A Zn atom (bonded to 4 O; 3.78 Å from the defect) at an O vacancy holding one H (charge -1; as H on metal; the missing O was bonded to 1 In and 2 Ga; nearest metals Ga at 1.6 Å, In at 2.1 Å, Ga at 2.5 Å, Zn at 3.4 Å and In at 3.5 Å) in reduced-density amorphous InGaZnO4 (ρ = 5.53 g cm⁻³) was studied in HSE06 on r2SCAN geometries (remark: such values missed their lab check; a learned potential made the glass; metals trap two of the electrons, and in HSE06 such forms are almost never as stable as charge +1; includes a lasting rearrangement of the glass), where its ⁶⁷Zn quadrupole coupling C_Q (eQV_zz/h) equals 18.4 MHz. Within rev-vdW-DF2 on r2SCAN+rVV10 geometries, one H2 molecule in hydrogenated amorphous silicon carbide (SiC:H) with 42% H (modelled as Si40C44H60) (at one cell's bottleneck, centred 1.78 Å from the nearest atom of the undisturbed glass, closest contact H to H 1.68 Å) (remark: not checked against measurements; the glass is a bond-switching model) is found to have a bottleneck energy of the easiest permeation path through the glass, relative to the permeant in vacuum of 0.47 eV and a migration barrier from the lowest-energy site to the highest saddle point on the most favorable path through the glass of 0.55 eV. Within r2SCAN+rVV10, an inhibitor layer of aniline (bound by aniline + OH* → C6H6N* + H2O) on hydroxylated (0001) surface of wurtzite ZnO with 5.6 bridging OH groups per nm² (1.44 nm² supercell) (remark: this method missed its lab check on layers' densities and losses; the full layer is unfavourable at 200 °C and 100 Pa) is found to have a saturation coverage θ_sat (filled until no sites remain or further molecules gain over 0.8 eV less than the first) of 4.9 molecules per nm². Within r2SCAN+rVV10, tetragonal (P42/nmc) HfO2:Ca with Ca at a cation-site fraction of 3.12% and compensating V_O at an O-site fraction of 1.56% (in-plane lattice fixed to the polar phase's (111) plane at +2% biaxial strain, most stable orientation of this phase, one Hf31CaO63 special quasirandom structure) (remark: this method missed its lab check; the tetragonal cell is distorted, and is tetragonal only on average; linear only in small fields) is found to have an average low-frequency dielectric constant at constant strain of 30.1, a static ε^S_33 in the film frame, fourfold axis at ~55° to the film normal of 24.2, a lowest principal static dielectric constant at constant strain of 20.6, an intermediate principal component of the static permittivity tensor (clamped) of 29.4 and a largest principal static ε_r at constant strain of 40.2.